Simulation summary

Within r2SCAN, (10-10) cleavage through a layer of interstitial He in AlN in P6_3mc (wurtzite structure, 1.62 He per nm² or 1 per 4 primitive cells of the plane, neutral cell, cut between atomic planes 1.79 Å apart, with Al and N outermost on both sides, with He on the relaxed surface after cleaving) (remark: the height means little; the guest has left the surface) is found to have a He height above the topmost host atom of 4.38 Å.
(111) cleavage through a layer of interstitial He in Cu in Fm-3m (4.52 He per nm² or 1 per 4 primitive cells of the plane, neutral cell, cut between atomic planes 2.06 Å apart, with He on the relaxed surface after cleaving) was studied in r2SCAN (remark: the height means little), where its He height above the topmost host atom equals 3.72 Å.